First-principles data

ilmenite zinc metastannate
functional: r2SCAN meta-GGA
dimensionless Fröhlich hole–LO-phonon coupling strength: 4.3
Fröhlich coupling constant α_e: 1.1

α-Si3N4 (P31c)
functional: r2SCAN meta-GGA
dimensionless Fröhlich hole–LO-phonon coupling strength: 2.3
Fröhlich coupling constant α_e: 1.1

SiCl3 (C2/m)
functional: r2SCAN meta-GGA
dimensionless Fröhlich hole–LO-phonon coupling strength: 2.7
Fröhlich coupling constant α_e: 1.3

zinc orthostannate (P4122)
functional: r2SCAN meta-GGA
dimensionless Fröhlich hole–LO-phonon coupling strength: 4.0
Fröhlich coupling constant α_e: 1.1

Sr2SnS4 (Ama2)
functional: r2SCAN meta-GGA
dimensionless Fröhlich hole–LO-phonon coupling strength: 3.6
Fröhlich coupling constant α_e: 1.9

O5 Sc2 Ti1 (Cmc21)
functional: r2SCAN meta-GGA
dimensionless Fröhlich hole–LO-phonon coupling strength: 3.1
Fröhlich coupling constant α_e: 4.5

MgHg2CdSe4 (I-42m)
functional: r2SCAN meta-GGA
dimensionless Fröhlich hole–LO-phonon coupling strength: 1.4
Fröhlich coupling constant α_e: 0.56

barium metasilicate (P212121)
functional: r2SCAN meta-GGA
dimensionless Fröhlich hole–LO-phonon coupling strength: 18
Fröhlich coupling constant α_e: 3.6

Al2 Cu3 Ga1 Se6 (C2)
functional: r2SCAN meta-GGA
dimensionless Fröhlich hole–LO-phonon coupling strength: 0.42
Fröhlich coupling constant α_e: 0.20

Mo3 O8 Zn2 (P63mc)
functional: r2SCAN meta-GGA
dimensionless Fröhlich hole–LO-phonon coupling strength: 5.4

Cu1 Ga4 In1 Se8 (P-42m)
functional: r2SCAN meta-GGA
dimensionless Fröhlich hole–LO-phonon coupling strength: 1.1
Fröhlich coupling constant α_e: 0.31